Sr substituting for Zn in ZnO (zinc oxide) (neutral) was studied in r2SCAN, where its distance from Sr to O (the 3 nearest O) equals 2.31 Å, its stretching force constant between Sr and O (the 3 nearest O) equals 6.8 eV/Å², its distance from Sr to O (the 4th nearest O) equals 2.34 Å and its stretching force constant between Sr and O (the 4th nearest O) equals 5.7 eV/Å².
the aqueous cleavage of the Si-H bond of Si(SiH3)F2-H (a cluster model of silicon) by F⁻ with NH4⁺ (3 further explicit waters, etchant at 1 mol/L, its parts already together, an alternative to the lowest path found, associative path) was studied in ωB97M-V/SMD//B3LYP-D4 (remark: this method missed its lab check; rough, as a constrained structure stands in for a saddle), where its Gibbs energy barrier at 25 °C (largest rise from the reactants or any minimum reached first) equals 90.9 kJ/mol.
the gas-phase dissociative ionization e⁻ + BCl2(hmds) → BCl2 + hmds⁺ (rearranged) + 2 e⁻ (hmds: bis(trimethylsilyl)amido) was studied in B2GP-PLYP-D3(BJ)//ωB97X-D3(BJ) (remark: not checked against measurements), where its thermochemical threshold energy at 0 K equals 11.19 eV.
Bi substituting for Al in α-alumina (charge -1, spin 1/2, about C3 symmetry) was studied in HSE06, where its net spin on all the Al atoms equals 0.05 electrons, its net spin on all the Bi atoms equals 0.49 electrons and its net spin on all the O atoms equals 0.46 electrons.
Within ωB97X-D3(BJ), the reactant complex of the gas-phase protolysis MoO2(acac)2 + CH3OH → MoO2(CH3O)(acac) + Hacac (singlet; Hacac: acetylacetone (enol), acac: acetylacetonate) is found to have an entropy at 298 K and 1 bar relative to the separated reactants of -149.8 J/(mol K) and a total Hirshfeld charge on the first reactant's atoms of 0.07 e.
The reaction Ti-O + NH3 → Ti-NH2 + H-O of one molecule with one Ti-O bond in SrTiO3 in the amorphous state (at one 1.98 Å bond picked for a low transition state and for a low product, with the attacked Ti bonded to 5 O, and the leaving O to 3 Ti and 1 Sr at angles of 96°, 107° and 156° to the bond) was studied in transition-state theory on r2SCAN+rVV10 (remark: not checked against measurements; a learned potential made the glass; other bonds change too; the search is unsure in glasses with a metal; the attacked bond doesn't fully break; no tunnelling or back reaction), where its log10 of the rate constant in s⁻¹ (once the molecule is beside the bond, 400 °C) equals 12.8, its log10 of the rate per bond in s⁻¹ (in equilibrium with the gas at 1 bar, 400 °C) equals 3.6, its log10 of the rate constant in s⁻¹ (once the molecule is beside the bond, 900 °C) equals 13.1 and its log10 of the rate per bond in s⁻¹ (in equilibrium with the gas at 1 bar, 900 °C) equals 4.0.
Within HSE06, Sc substituting for Hf neighboring a Cu interstitial defect in monoclinic hafnium oxide (P21/c, monoclinic) (charge +1, spin 1/2, about C1 symmetry, nucleus: Sc with 7 O at 2.05 to 2.33 Å and 1 Cu at 2.51 Å, part of the defect, 2.51 Å from the atom with the most spin) (remark: not checked against measurements) is found to have a quadrupole coupling eQVzz/h of ⁴⁵Sc of 11.4 MHz and a field-gradient asymmetry η of 0.26.
the reaction AlH2(Cp)* → AlH2* + (Cp)* on Al-terminated NiAl(100) was studied in r2SCAN+rVV10//rev-vdW-DF2 (remark: this method puts whole depositions too far uphill; an adsorbate's ring lies on the surface, and has nearly left its metal), where its reaction energy (each species adsorbed separately) equals -0.39 eV.
B on Se's site in zinc-blende ZnSe (F-43m) (charge -1, 2 unpaired electrons, no free-carrier scattering, 1e20 defects/cm³) was studied in r2SCAN + T-matrix and Boltzmann transport (remark: this method missed its lab check on dopants that give free carriers; the defect's scattering is probably a little low; leaves out scattering by the defect's spin or reorientation), where its mean phonon-defect scattering rate from the force-constant change alone (0.5 THz) equals 0.034 ns⁻¹, its mean phonon-defect scattering rate from the force-constant change alone (1 THz) equals 0.71 ns⁻¹, its mean phonon-defect scattering rate from the force-constant change alone (1.5 THz) equals 7.7 ns⁻¹, its mean phonon-defect scattering rate from the force-constant change alone (2 THz) equals 36 ns⁻¹ and its mean phonon-defect scattering rate from the force-constant change alone (3 THz) equals 41 ns⁻¹.
WCl5 adsorbed on Si0.5Ge0.5(100)-(2×1), with one Cl on each dimer atom (coverage 0.82 per nm², intact) was studied in r2SCAN+rVV10 (remark: one random arrangement of the alloy), where its shortest nonbonded distance from adsorbate W to surface Cl equals 4.00 Å and its largest change in W-Cl bond length on adsorption equals -0.009 Å.
The etch step *Al + *NH2 + HCl(g) → *Al-Cl + NH3(g) (HCl turning NH2 into NH3; once the site has reacted with 1 HCl) on AlN(10-10), with one OH on each top Al and one H on each top N (0.93 nm² cell) was studied in r2SCAN+rVV10 (remark: the surface is metastable, as it has a lower form), where its zero-point correction to the adsorption energy before reaction equals 0.04 eV.
the dissociation of adsorbed RhF6 into adsorbed RhF5 and F on Al/Rh-terminated RhAl(110) at a preadsorbed Rh coverage of 15.8 nm⁻² (1.01 nm² cell) was studied in harmonic transition-state theory on rev-vdW-DF2 (remark: this method missed its lab check on clean surfaces' barriers; the surface itself rearranges; the program warned about an electronic state; may be too fast, as any rise to the separated fragments isn't counted), where its log10 of the forward rate constant in s⁻¹ (200 °C) equals 9.6, its log10 of the forward rate constant in s⁻¹ (300 °C) equals 10.1 and its log10 of the forward rate constant in s⁻¹ (400 °C) equals 10.5.
t-phase ZrO2 (P42/nmc) with 6.25% Tm (cation-site basis) and 1.56% compensating O vacancies (O-site basis) (stress-free, one quasi-random Zr30Tm2O63 cell) was studied in PBEsol (remark: not checked against measurements), where its mean optical permittivity equals 5.51.
An O vacancy holding one H (charge 0; as H on metal; the missing O was bonded to 2 In and 1 Ga; nearest metals In at 1.7 Å, Ga at 2.0 Å, In at 2.2 Å, Zn at 3.8 Å and In at 3.9 Å) in In-Ga-Zn oxide (amorphous, 2:1:1 metal atomic ratio) was studied in HSE06 (remark: not checked against measurements; a learned potential made the glass; it may ionize in a larger cell), where its energy relative to the mean of the two neighbouring charge states (positive if this form is never stable) equals 0.83 eV.
Within PBEsol on r2SCAN+rVV10 geometries, a free-standing ZrO2 slab (parent phase: polar orthorhombic Pca21, orientation: (001), cation layers: 6) (polar axis c, 1×2 cell, with 2 × (OH⁻ added on the positive face and H⁺ added on the negative face), doped with 2 Y for Zr and 1 O vacancy per 53 Å² cell, dopants in the outermost cation layer at the polarization's negative face) (remark: the same calculation in r2SCAN+rVV10 missed its lab check; includes a lasting rearrangement of the host; the doped film is only metastable with the dopants in the middle; includes a rearrangement of a face with the dopants in the middle) is found to have a segregation energy from the film's middle (negative if favorable) of -0.194 eV per Y.
Within DD-r2SCAN, Ge on a lattice site neighboring Mg on a lattice site in diamond (carbon) (in its lowest form at each charge) is found to have a lowest principal value of the elastic dipole (positive if it expands the crystal) (charge +1, Fermi level at the valence band top) of 19.3 eV, a middle principal value of the elastic dipole (positive if it expands the crystal) (charge +1, Fermi level at the valence band top) of 66.6 eV and a highest principal value of the elastic dipole (positive if it expands the crystal) (charge +1, Fermi level at the valence band top) of 70.0 eV.
Within DD-PBE0 on HSE06 geometries, Mg substituting for Si neighboring a Si-on-C antisite defect in 4H-silicon carbide (4H polytype, charge +1, spin 1/2, on the hexagonal site of Si and the quasi-cubic site of C, about Cs symmetry, nucleus: Si with 3 Si at 2.30 to 2.47 Å, 2 C at 2.31 to 2.33 Å and 1 Mg at 2.46 Å, part of the defect and with the most spin) (remark: this charge is never the stable one) is found to have a net spin on the atom (in its Voronoi cell) of 0.180 electrons.
Within r2SCAN, migration of the Co interstitial in argutite (germanium dioxide) (path: the lowest for long-range travel along one line, charge +3) (remark: a change of spin could lower the barrier; a rival form or path lies close; not checked against measurements) is found to have a migration volume (positive if pressure raises the barrier) of -1.2 Å³, a slope of the migration barrier with tensile biaxial strain in the (001) plane of 371 meV/%, a slope of the migration barrier with tensile strain under uniaxial stress along [100] (minimum over orientations) of 90 meV/% and a slope of the migration barrier with tensile strain under uniaxial stress along [100] (maximum over orientations) of 107 meV/%.
Within r2SCAN, a Zn atom (bonded to 4 O at 1.94 to 2.03 Å) (the 2nd highest in coupling of 3 such) in amorphous In-Zn oxide (In:Zn = 1:5) (defect-free, quenched sample 6) (remark: such values missed their lab check; a learned potential made the glass) is found to have a quadrupole coupling C_Q of ⁶⁷Zn of 13.9 MHz and a field-gradient asymmetry η of 0.45.
Within r2SCAN+rVV10, the reaction H2O(g) → OH* + H* (dissociative adsorption; OH goes to the In atom and H to the As atom) at a threefold atom at the trench's edge and the dimer atom that it bears (bare In and bare As) on adsorbate-free InAs(001)-β2(2×4) (2.96 nm² cell) is found to have a O-In distance at the transition state (a bond that the reaction forms) of 2.11 Å, a H-As distance at the transition state (a bond that the reaction forms) of 1.64 Å, a O-H distance at the transition state (a bond that the reaction breaks) of 1.55 Å and a lower bound on the transition state's imaginary frequency of 784 cm-1.
amorphous-phase Mo72Si18O10 (melt-quenched) was studied in PBEsol (remark: a learned potential made the glass), where its density equals 8.83 g/cm³.
Co migration by the vacancy mechanism in IrSi (Pnma) (on Ir's site, paired with a vacancy of Ir, axes b < a < c) was studied in optB86b-vdW on r2SCAN geometries (remark: not checked against measurements), where its solute-vacancy binding energy (positive if they attract) equals 0.04 eV.
a germanium vacancy (V_Ge) near the interface of SiO2 with (110)-oriented Si0.75Ge0.25 biaxially strained to match silicon (4.6 Å into the Si0.75Ge0.25 from interface 2, at a site bonded to 4 Si, Fermi level at the VBM of Si0.75Ge0.25, against Ge) was studied in HSE06 (remark: one site in one model; not checked against measurements), where its formation energy (charge -2) equals 4.32 eV.
the conversion of Al(N(CH3)2)2* and RuCl4* into Al(N(CH3)2)2Cl* and RuCl3* on aluminum/ruthenium-terminated RuAl(110) was studied in harmonic transition-state theory on rev-vdW-DF2 (remark: this method missed its lab check on barriers), where its log10 of the forward rate constant in s⁻¹ (200 °C, per site at unit coverages) equals 9.0, its log10 of the forward rate constant in s⁻¹ (300 °C, per site at unit coverages) equals 9.8, its log10 of the forward rate constant in s⁻¹ (400 °C, per site at unit coverages) equals 10.3 and its log10 of the backward rate constant in s⁻¹ (300 °C, per site at unit coverages) equals 8.9.